Computed values

| Formula | Symmetry | Theory | Enthalpy of formation [eV per atom] |
|---|---|---|---|
| tetragonal V2CaNa2O6 | #139 | r2SCAN+U | -2.5 |
| orthorhombic Fe4Ba4O9 | #47 | r2SCAN+U | -2.2 |